DFT results

At the RPBE level, Cl substituting for Si at the Σ11 (113)[1-10] symmetric tilt grain boundary in fluorite NiSi2 (one solute atom per 0.72 nm²) (remark: not checked against measurements) shows a segregation energy from a substitutional site in bulk NiSi2 (negative if bound) (most stable site) of -1.66 eV.